Simulation summary

We ran r²SCAN on the (100) surface of SrCuGe (I41md) (8.6 Å film) and found that its vacuum work function is 3.14 eV. We ran HISS on a (110)-oriented surface of AgScY₂ (P4/mmm) (7.4 Å film) and found that its vacuum work function is 2.96 eV. We ran GGA-PBEsol on a (010)-oriented surface of MoTa₂Ti (Immm) (6.9 Å film) and found that its vacuum work function is 4.76 eV. We ran GGA-PBEsol on a (001)-oriented surface of AlAg₈ (I4/mmm) (4.1 Å film) and found that its vacuum work function is 4.48 eV. When a (110)-oriented surface of PtY₅Te₄ (I4/mmm) (11.9 Å film) is calculated with GGA-PBEsol, the vacuum work function is 3.22 eV. We ran GGA-PBEsol on a (101̄1)-oriented surface of Zn₇Ta₆ (R3̄m) (4.3 Å film) and found that its vacuum work function is 4.25 eV. When a (100)-oriented surface of ZnAgMg₂Ba (I4mm) (9.1 Å film) is calculated with optB86b-vdW, the vacuum work function is 3.28 eV. We ran HSE12 on a (110)-oriented surface of Al₂NiRu₂ (I4mm) (6.2 Å film) and found that its vacuum work function is 4.94 eV. When a (110)-oriented surface of BiRu₂Sc (Fm3̄m) (6.8 Å film) is calculated with GGA-PBEsol, the vacuum work function is 4.08 eV. We ran GGA-PBEsol on a (101̄0)-oriented surface of Fe₃CrNb₂ (P6₃/mmc) (12.5 Å film) and found that its vacuum work function is 4.26 eV. When the (110) surface of Hf3Zn2 (P4/mmm) (9.1 Å film) is calculated with vdW-DF2, the vacuum work function is 4.47 eV. When the (100) surface of Zr3SiN (Cmcm) (3.4 Å film) is calculated with r²SCAN, the vacuum work function is 3.18 eV. When a (110)-oriented surface of RhCr (P4/mmm) (5.5 Å film) is calculated with v2-sregTM, the vacuum work function is 4.68 eV. We ran LDA on a (100)-oriented surface of AlZn₂MgCa (I4̄m2) (6.3 Å film) and found that its vacuum work function is 3.61 eV. We ran HSE06 on a (010)-oriented surface of CuAl₂ (P2₁/m) (9.7 Å film) and found that its vacuum work function is 4.34 eV. We ran r²SCAN+D3(BJ)-ATM on a (112̄0)-oriented surface of GaCuZr (P6̄m2) (6.2 Å film) and found that its vacuum work function is 4.27 eV. When a (112̄0)-oriented surface of NbZr₃C₂N₂ (P6̄m2) (6.3 Å film) is calculated with r²SCAN, the vacuum work function is 3.52 eV. When the (0001) surface of Au2Bi3 (P63/mmc) (20.0 Å film) is calculated with GGA-PBEsol, the vacuum work function is 4.20 eV. We ran r²SCAN on a (100)-oriented surface of CuNiZrSi₂ (I4̄m2) (5.6 Å film) and found that its vacuum work function is 4.60 eV. We ran HSEsol on a (100)-oriented surface of NbTi₂Ge₂ (P4/mbm) (10.2 Å film) and found that its vacuum work function is 4.16 eV. We ran GGA-PBEsol on a (100) film of Fe3Ir (about 8 Å thick ({0001} on the underlying hexagonal axes), with Co for the outermost Fe) (remark: doubtful) and found that its vacuum work function is 5.25 eV. We ran LDA on a (101̄0)-oriented surface of Ni₃Mg₂P (P6₃/mmc) (12.7 Å film) and found that its vacuum work function is 3.69 eV. We ran GGA-PBEsol on a (110)-oriented slab of Ni₄Pd (about 9 Å thick ({100} on the underlying cubic axes), with Pt for the outermost Pd) and found that its vacuum work function is 5.25 eV. We ran HSE03 on a two-dimensional (2D) nanosheet of Zr₂HfSTe₅ (Cm) (2 layers) and found that its vacuum work function is 4.94 eV. We ran HSE12s on a (101̄0)-oriented surface of Mo₇Ta (R3̄m) (5.1 Å film) and found that its vacuum work function is 4.07 eV. We ran HISS on a (101)-oriented surface of AgPd₄Ca₅ (P4/mmm) (10.3 Å film) and found that its vacuum work function is 3.27 eV. We ran HSE06 on a (101)-oriented surface of RhTi₅Sb₂ (I4/mcm) (4.6 Å film) and found that its vacuum work function is 4.26 eV. When a (110) film of NbPd2 (about 9 Å thick) is calculated with LDA, the vacuum work function is 5.02 eV. When a sheet of ZnIn2S4 is calculated with r²SCAN+rVV10 (remark: doubtful), the vacuum work function is 4.12 eV. When a (001)-oriented surface of Au₂Sr₃Ge₂ (C2/m) (21.7 Å film) is calculated with optPBE-vdW, the vacuum work function is 3.18 eV. When a (010)-oriented surface of Si₃CSn₂ (Cm) (7.7 Å film) is calculated with optB88-vdW, the vacuum work function is 4.80 eV. We ran BEEF-vdW on a (101̄0)-oriented surface of AgZr₂Sc₆ (P6̄2m) (21.8 Å film) and found that its vacuum work function is 3.73 eV.